- Y$_2$Rh$_3$Sn$_5$ (Cmc2$_1$), Cd-for-Sn substitution (site 2 of 5), x_Cd = 10%: r2SCAN+D3(BJ) density of states within about 0.4 eV of the Fermi level 0.468 states/eV per atom
- rock-salt NbC (Fm-3m), Cl-for-C substitution, 1 out of 16: GGA-PBEsol density of states within about 0.4 eV of the Fermi level 0.328 states/eV per atom
- Fe6Co2PtNi (P4mm): r²SCAN density of states within about 0.4 eV of the Fermi level 0.548 states/eV per atom, spin polarisation near the Fermi level -52.79 %, largest spin moment on one atom 3.161 μB
- SrHg$_3$ (P6$_3$/mmc), Ba-for-Sr substitution, x_Ba = 25%: r²SCAN density of states within about 0.4 eV of the Fermi level 0.512 states/eV per atom
- MoCuAl2 (Cmmm), neutral Al vacancy, 32-atom cell: GGA-PBEsol density of states within about 0.4 eV of the Fermi level 0.444 states/eV per atom
- IrO$_2$ (P4$_2$/mnm), Nb-for-Ir substitution, 1 out of 8: HSE density of states within about 0.4 eV of the Fermi level 0.302 states/eV per atom
- Sr3Ag2 (R-3): r²SCAN density of states within about 0.4 eV of the Fermi level 0.714 states/eV per atom
- Ti$_5$Pd (P2/m): HSE density of states within about 0.4 eV of the Fermi level 0.852 states/eV per atom
- YB$_4$ (P4/mbm), Sr-for-Y substitution, 1 out of 8: r²SCAN density of states within about 0.4 eV of the Fermi level 0.118 states/eV per atom
- Ir$_{12}$Co$_2$Ni (I4/m): GGA-PBEsol density of states within about 0.4 eV of the Fermi level 1.129 states/eV per atom, spin polarisation near the Fermi level -1.85 %, largest spin moment on one atom 1.155 μB, energy of mixing from Ir4Ni and Ir4Co in the I4/m structure -0.180 meV/atom
- La$_2$Au$_2$Al (P4/mbm), neutral La vacancy, 30 atoms per supercell: r2SCAN+SOC density of states within about 0.4 eV of the Fermi level 0.688 states/eV per atom
- Ti$_2$Ta$_2$Ru$_3$Cu (R3m): EV93 density of states within about 0.4 eV of the Fermi level 0.707 states/eV per atom
- Sc$_6$PdSi$_2$ (P31m), neutral Sc vacancy (11-fold site), 27 atoms per supercell: HSE density of states within about 0.4 eV of the Fermi level 0.708 states/eV per atom
- RuIr$_3$O$_8$ (R-3), neutral Ir vacancy, 24 atoms per supercell: HSE density of states within about 0.4 eV of the Fermi level 0.326 states/eV per atom
- HfTaSi (Ima2): r2SCAN+SOC density of states within about 0.4 eV of the Fermi level 0.486 states/eV per atom
- BaLaAl$_2$Ge$_2$ (P-3m1), Hg-for-Al substitution, 1 out of 8: GGA-PBEsol density of states within about 0.4 eV of the Fermi level 0.470 states/eV per atom
- Pt$_3$Ni$_5$Ge$_5$Si$_3$ (Cm): r²SCAN density of states within about 0.4 eV of the Fermi level 0.309 states/eV per atom
- Y$_2$Fe$_2$CSi$_2$ (C2/m), neutral Y on the Fe site, 28 atoms per supercell: r²SCAN density of states within about 0.4 eV of the Fermi level 0.510 states/eV per atom
- Pb$_3$CdSn$_2$Te$_6$ (Pm), neutral Sn vacancy (site 2 of 2), 24 atoms per supercell: r²SCAN density of states within about 0.4 eV of the Fermi level 0.213 states/eV per atom
- MoVS$_3$Te (P-6m2): r2SCAN+D3(BJ) density of states within about 0.4 eV of the Fermi level 0.326 states/eV per atom, spin polarisation near the Fermi level -26.07 %, largest spin moment on one atom 0.970 μB
- PdAu$_3$ (P6$_3$/mmc), Co-for-Pd substitution, 1 out of 6: r²SCAN (remark: doubtful) density of states within about 0.4 eV of the Fermi level 0.339 states/eV per atom, spin polarisation near the Fermi level -8.32 %
- Pt$_2$S$_2$SeTe (P3m1), As-for-Te substitution (site 2 of 2), 1 out of 6: r2SCAN+rVV10 density of states within about 0.4 eV of the Fermi level 0.175 states/eV per atom
- WNi2 (P6/mmm), neutral W vacancy, 36-atom cell: GGA-PBEsol density of states within about 0.4 eV of the Fermi level 1.143 states/eV per atom
- La$_3$GeSe$_2$ (C2/m): r²SCAN density of states within about 0.4 eV of the Fermi level 0.352 states/eV per atom
- HfNiGa (P-62m), Li substituting for Ga, 1 in 9: r2SCAN+SOC density of states within about 0.4 eV of the Fermi level 0.435 states/eV per atom
- UCu$_4$Al$_8$ (I4/mmm), Mn-for-Cu substitution, 1 out of 8: GGA-PBEsol (remark: doubtful) density of states within about 0.4 eV of the Fermi level 0.701 states/eV per atom, spin polarisation near the Fermi level 50.64 %, net spin moment of the cell 4.137 μB, largest spin moment on one atom 2.056 μB
- W$_2$B (I4/mcm): LDA density of states within about 0.4 eV of the Fermi level 0.551 states/eV per atom
- Fe$_7$Co (R-3m), neutral Fe vacancy (site 4 of 4), 32 atoms per supercell: GAM density of states within about 0.4 eV of the Fermi level 0.732 states/eV per atom, spin polarisation near the Fermi level -65.33 %, net spin moment of the cell 80.47 μB, largest spin moment on one atom 2.865 μB
- La$_2$Rh$_3$Ge (R-3m), neutral Rh on the Ge site, 24 atoms per supercell: r²SCAN density of states within about 0.4 eV of the Fermi level 0.489 states/eV per atom
- LaRh$_3$Ga$_2$ (P6/mmm), Hg-for-Ga substitution, x_Hg = 8.33%: GGA-PBEsol density of states within about 0.4 eV of the Fermi level 0.526 states/eV per atom
- SrMgHfZrSb$_4$ (P-1): r²SCAN (remark: doubtful) density of states within about 0.4 eV of the Fermi level 0.242 states/eV per atom
- WMoS2Te2 (P21/m), Bi substituting for Mo, 1 in 4: optB88-vdW density of states within about 0.4 eV of the Fermi level 0.380 states/eV per atom